RPBE on rescaled PBEsol geometries predicts that a large island, one atomic layer thick, on the (100) facet of Rh [Fm-3m] (reconstruction neglected, 2D equilibrium crystal shape at 0 K from ledges along [010] and [011]) (remark: the same calculation in r2SCAN+rVV10 missed its lab check) has a ratio of the island's greatest width to its least of 1.41, a share of the island's perimeter (taken by the step along [010]) of 0.0 % and a share of the island's perimeter (taken by the step along [011]) of 100 %. RPBE on rescaled PBEsol geometries predicts that a large island, one atomic layer thick, on the (110) facet of Ta [Im-3m] (unreconstructed, Wulff construction at 0 K using steps along [1-10], [1-11] and [001]) (remark: the same calculation in r2SCAN+rVV10 missed its lab check) has a ratio of the island's greatest width to its least of 1.51, a share of the island's perimeter (taken by the step along [1-10]) of 14 %, a share of the island's perimeter (taken by the step along [1-11]) of 40 % and a share of the island's perimeter (taken by the step along [001]) of 46 %.